Calculated properties

Within r2SCAN meta-GGA, Mn2SnS4 (space group No. 65) is found to have a calculated band gap of 0.62 eV.

Tl3Ni4InO14 (space group No. 166) was studied in r2SCAN+U, where its D_calc equals 8.53 g cm⁻³ and its energy above the convex hull of competing phases equals 62 meV per atom.